Simulation summary

Calculations on CoScCrO₄ (110) in P4₁22 with DFT (r2SCAN) (remark: may be polar) yield an E_surf of 1.53 J m-2. Calculations on the (001) surface of LiCr4N5 in I4/m with DFT (r2SCAN) yield an E_surf of 1.24 J m-2. With DFT (r2SCAN), we obtain for OsSi₂P₄ (001) in P1 an E_surf of 1.39 J m-2. With DFT (r2SCAN), we obtain for ThAl₄C₄ (130) in I4/m an E_surf of 1.53 J m-2. Calculations on Ba₂ZrTaO₆ (111) in Fm3̄m with DFT (r2SCAN) yield an E_surf of 1.50 J m-2. Calculations on Sn₂SiSe₄ (210) in Pnma with DFT (r2SCAN) yield an E_surf of 0.13 J m-2. Calculations on the (11-20) surface of GaTeI in P3m1 with r²SCAN+D4 yield an E_surf of 0.31 J m-2. With r²SCAN+rVV10, we obtain for Li₃Al₅Te₈ (100) in P1 an E_surf of 0.42 J m-2.